Calculated properties

Compound; Symmetry; Case; Functional; Remark; Result
gas-phase dissociative electron attachment e⁻ + TaMeCl3 → TaMeCl2⁻ + Cl; -; -; r2SCAN-D4//ωB97X-D3(BJ); "not checked against measurements; a ground state's spin is unsure"; minimum energy thermochemically required for the reaction at 0 K 3.72 eV
cleavage of the GeH3–vinyl bond upon electron attachment to the isolated molecule to give GeH3 and the C2H3⁻ anion; -; -; PBE0-D3(BJ)//ωB97X-D3(BJ); not checked against measurements; minimum energy thermochemically required for the reaction at 0 K 3.02 eV
lone molybdenum adatom on a pseudomorphic Cu monolayer film on Co(0001); -; -; RPBE; the added element's arrangement is assumed; "nearest Cu neighbor distance at the minimum-energy binding site 2.57 angstrom; adatom height at the lowest-energy site, relative to the outermost atom of the clean surface 2.11 angstrom; Bader charge at the most stable site 0.39 e; size of the adatom's Hirshfeld spin moment at its lowest-energy binding site 4.05 μB"
N_O in a-InGaZnO4; -; O site originally coordinated by Ga (1.86 Å), Zn (1.97 Å) and In (2.21 Å); HSE06 (relaxed in HSE06); "a learned potential made the glass; not checked against measurements, and a related check on crystals missed; the RPA puts such levels lower in energy; one site in one model"; (-/+) thermodynamic transition level below the conduction band edge 0.73 eV
Ni(iPr-dad)2 adsorbed on Ni/Si-terminated NiSi(111) precovered with 13.0 Si per nm²; -; 1.54 nm² cell, iPr-dad: 1,4-diisopropyl-1,4-diazabutadiene; RPBE//rev-vdW-DF2; "the same calculation in rev-vdW-DF2 missed its lab check on clean surfaces; the search may have missed a lower arrangement of the layer; it binds differently on the clean surface"; change in E_ads with respect to the pristine surface (positive = less strongly bound) -0.31 eV
α-cristobalite SiO2(101) surface with 4.9 single silanol groups per nm²; -; "C atom (in C6H20HfLaN3O2; bonded to 3 H and N; one of 5 alike) of the adsorbed product of the step La-O-H* + Hf(NMe2)4 → La-O-Hf(NMe2)3* + HNMe2 (earlier: LaCp3 binds at O-H and loses Cp as CpH, then H2O replaces the grafted group's Cp with OH, releasing CpH (twice)), surface concentration Γ = 0.61 nm⁻²"; r2SCAN on r2SCAN+rVV10 geometries; the product may have lower forms; "ground-state QTAIM charge of C 0.37 e; Bader atomic charge q(C) in the core-hole final state, hole charge counted -0.73 e; increase in the adsorbate's Bader electron population with the core hole (an overestimate of the charge transfer) 0.06; peak-to-peak variation of the initial-state carbon 1s shift among like atoms 0.63 eV"
bare Ru(0001); -; "reaction [C5H14NSi]* + HfI4 → I* + [C5H14NSi]HfI3* at a full inhibitor layer of (dimethylamino)trimethylsilane (bound by SiMe3(NMe2) → SiC5H14N* + ½ H2; 1.9 per nm²), 1.57 nm² cell"; rev-vdW-DF2//r2SCAN+rVV10; "not checked against measurements; an unconfirmed saddle"; "apparent barrier (transition state vs. separated reactants) 0.22 eV; activation barrier from the adsorbed state 0.60 eV"
2×1-reconstructed Si(100) slab with both atoms of every dimer singly H-terminated; -; "S atom (in O2S; bonded to 2 O, and to Si of the surface) of reacted SO2 (inserted into a surface Si-Si bond), surface concentration Γ = 0.85 nm⁻²"; r2SCAN ΔSCF on r2SCAN+rVV10 geometries; "its lab check passed, but had no case like this; other products may be lower; less sure, as electrons probably drifted into a level that the hole pulls down"; E_B(S 2p3/2) (adsorbate-free surface E_vac = 0, calibrated to one experimental line) 170.00 eV
β-N4Si3; P6_3/m; Sn_Si, charge -1, spin 1/2, about Cs symmetry, nucleus: Si with 4 N at 1.68 to 1.76 Å, 3.07 Å from the atom with the most spin, mean of 2 alike; PBEsol on HSE06 geometries; "this charge is never the stable one; the isotropic part lacks core polarization"; "isotropic part of the ²⁹Si hyperfine tensor 6.18 MHz; ²⁹Si anisotropic hyperfine parameter b (with A∥ = a + 2b) -0.58 MHz"
4H-CSi; -; nearest-neighbor N_C–v_Si pair, 4H polytype, charge -2, spin 1/2, on the hexagonal site of C and the quasi-cubic site of Si, about C1 symmetry, nucleus: Si with 4 C at 1.84 to 1.90 Å, 1.84 Å from the atom with the most spin; HSE06; -; "site spin magnetisation (Voronoi-cell integration) 0.015 electrons; PAW-sphere s spin population of the atom -0.003 electrons; atomic p spin population ρ_p (PAW sphere) -0.008 electrons; d-orbital spin population in the atom's PAW sphere 0.013 electrons"
sulfur interstitial impurity at the Σ75 asymmetric boundary in bcc molybdenum ((3 -4 0)/(2 -11 10), 52.2° misorientation); -; stability rank 3 (of 93 sites, from the most stable down) by ML interatomic potential, 0.67 solute atoms per nm² of area; r2SCAN + Landauer transport; this method missed its lab check on pure metals' clean boundaries; "change in specific resistance relative to the clean grain boundary 0.041 fΩ m²; area-specific resistance 0.985 fΩ m²; mean reflection coefficient for electrons arriving from the (3 -4 0) grain 54.1 %; mean reflection coefficient for electrons arriving from the (2 -11 10) grain 53.4 %; Landauer–Büttiker conductance per unit area 0.5452 ×10¹⁵ S/m²"
monoclinic HfO2; P21/c; interstitial Ag, net spin 0 μB at charge +1 and 1 μB at charge 0; DD-r2SCAN; "one charge is never the lowest (negative U); from an extrapolated curve; such barriers missed their lab check, and real ones can be far lower"; "classical e⁻ capture barrier (CCD curve crossing, q_initial = +1) 0.00 eV; electron capture barrier from Marcus theory (initial charge state +1) 0.00 eV"
ZrO2 (polar orthorhombic, No. 29) doped with Ca and Mo on 3.12% and 3.12% of the cation sites respectively; -; 0 GPa, Zr30CaMoO64 quasirandom supercell, single configuration; r2SCAN+rVV10; -; "mean static relative permittivity at constant strain 26.6; static dielectric constant for E ∥ a (long axis), clamped cell 22.3; low-frequency dielectric constant along [010], clamped cell 28.1; static k value along the polar c axis at fixed strain 29.3"
Rh; Fm-3m; W on Rh's site at the intrinsic stacking fault on (111); PBEsol on r2SCAN geometries; not checked against measurements; segregation energy at the site closest to the fault plane (negative = bound) -0.157 eV
tetragonal Si2W; I4/mmm; B bound to the W vacancy, B coordination: 4 Si + 3 W; RPBE on rescaled r2SCAN geometries; not checked against measurements; "binding energy E_b between the vacancy and the B interstitial (zero-point vibrations omitted, positive if binding is favourable) 0.81 eV; B–vacancy binding energy (relative to interstitial B, positive for attraction, with r2SCAN ZPE correction) 0.81 eV"
alpha-Al2O3; R-3c; As on Al's site, neutral, 1e20 defects/cm³, averaged over directions; PBEsol (partly with r2SCAN force constants) + T-matrix and Boltzmann transport; the same calculation in r2SCAN missed its lab check; "lattice thermal conductivity κ_L at 300 K in the mass-only approximation for defect scattering 31.3 W m⁻¹ K⁻¹; κ_L (300 K, defect IFC perturbation only) 31.7 W m⁻¹ K⁻¹"